Calculated properties

Calculations on wurtzite AlN with Mg on 12.5% of the cation sites and Si on 12.5% of the cation sites (stress-free, one quasi-random Al36Mg6Si6N48 cell) with r2SCAN+rVV10 (remark: this method missed its lab check) yield an electromechanical coupling kt² of 7.0 %.

Calculations on Al on Si's site next to S on Si's site in diamond cubic Si [Fd-3m] (charge 0, spin 1/2, about Cs symmetry, nucleus: Si with 4 Si at 2.35 to 2.36 Å, 3.66 Å from the atom with the most spin) with PBEsol on HSE06 geometries yield a net spin on the atom (in its Voronoi cell) of 0.018 electrons.

With LAK on r2SCAN geometries, we obtain for an In atom (bonded to 6 O; 3.36 Å from the defect) at an O vacancy holding two H (charge +2; as one H on metal and a hydroxyl; the missing O was bonded to 2 In and 1 Ga; nearest metals Ga at 1.9 Å, In at 2.0 Å, In at 2.3 Å, Ga at 3.3 Å and Zn at 3.6 Å) in amorphous InGaZnO4 (cooled at 3 K/ps) (remark: such values missed their lab check, which had only other elements; a learned potential made the glass) a quadrupole coupling C_Q of ¹¹⁵In of -329 MHz.

With r2SCAN+rVV10, we obtain for a free-standing (010) film of 6 cation layers cut from polar orthorhombic (Pca21) HfO2 (polar axis c, with 1 × (O replaced by 2 F) on each face per 26 Å² cell) (remark: not checked against measurements; the k-mesh can miss a band edge) an electron affinity (from the bulk band edge, mean of both faces) of 4.08 eV.

With hybrid DFT (HSE06), we obtain for a pair made of As on the Si site and Ge on the Si site (As(Si)–Ge(Si)) in α-quartz SiO₂ [P3₂21] (charge 0, spin 1/2, about C1 symmetry, nucleus: O with 1 Ge at 1.75 Å and 1 As at 1.86 Å, 1.86 Å from the atom with the most spin) (remark: this charge is never the stable one) an isotropic ¹⁷O hyperfine coupling a of -88.2 MHz, an axial ¹⁷O hyperfine coupling b (A∥ = a + 2b) of -50.8 MHz, a quadrupole coupling eQVzz/h of ¹⁷O of 6.98 MHz, a field-gradient asymmetry η of 0.71, a net spin on the atom (in its Voronoi cell) of 0.290 electrons and a net s spin on the atom (in its PAW sphere) of 0.012 electrons.

Calculations on gaseous Zr(OMe)3(SMe)⁻ (doublet, anion of: (methanethiolato)trimethoxozirconium) with ωB97X-D3(BJ) (remark: the ion is at best metastable) yield a Zr-O distance (center to ligand) of 2.001 Å, a Zr-S distance of 2.574 Å, a smallest O-Zr-O angle of 95 degrees, a largest O-Zr-O angle of 158 degrees, a smallest O-Zr-S angle of 84 degrees and a largest O-Zr-S angle of 143 degrees.

Calculations on a 6-atom Ru cluster on bare RuO2(110) (lowest form found, unreacted with the surface) with r2SCAN+rVV10 (remark: this method missed its lab check; rests on an intact structure that is metastable against reacting with the surface; the slab's magnetism may be an artefact) yield an energy to split into adsorbed clusters of 4 and 2 atoms of 2.03 eV and an energy to split into adsorbed clusters of 3 and 3 atoms of 2.66 eV.

With optB88-vdW//rev-vdW-DF2, we obtain for the dissociation of Mo(C₆H₆)(NH₃)* into Mo(C₆H₆)* and NH₃* on Mo/N-terminated β-Mo₂N(001) (remark: the same calculation in rev-vdW-DF2 missed its lab check; close to its periodic image, so may depend on the cell's size) an activation barrier from the adsorbed reactant of 0.75 eV.

With r2SCAN + Landauer transport, we obtain for the fcc Cu Σ9 (221)[11̄0] symmetrical tilt grain boundary containing Ti (substituted for Cu, areal solute concentration 5.21 atoms/nm²) (remark: this method missed its lab check on pure metals' clean boundaries; the solute changed the boundary's structure; may not be converged) a specific resistance added to the clean boundary's of 0.311 fΩ m², a specific resistance of 0.561 fΩ m², a mean electron reflection probability of 39.0 % and a Landauer conductance per area of 0.6958 ×10¹⁵ S/m².

Calculations on Si₃Ge (P-4m2) doped with 2.5×10²⁰ cm⁻³ phosphorus (2.08% of the Ge sites) (atomically ordered alloy, neutral dopants on a regular lattice, r2SCAN cell of the dopant-free crystal, SOC off) with TASK on r2SCAN geometries (remark: not checked against measurements; the sampled k-points may miss some valleys) yield a Fermi level above the conduction band edge (undoped host with as many electrons in jellium) of 0.299 eV.

With B2GP-PLYP-D3(BJ)//ωB97X-D3(BJ), we obtain for gaseous CoOF2 (name: difluorooxocobalt) an electronic energy of the sextet relative to the quartet of 1.40 eV.

With optB88-vdW//r2SCAN+rVV10, we obtain for the reaction SiH2I2 → SiH2I* + I* at a full inhibitor layer of aniline (bound by aniline → C6H6N* + ½ H2; 2.0 per nm²) on clean tungsten (110) surface (1.48 nm² surface unit cell) (remark: not checked against measurements) a reaction energy (from the separated reactants to the adsorbed products) of -2.98 eV.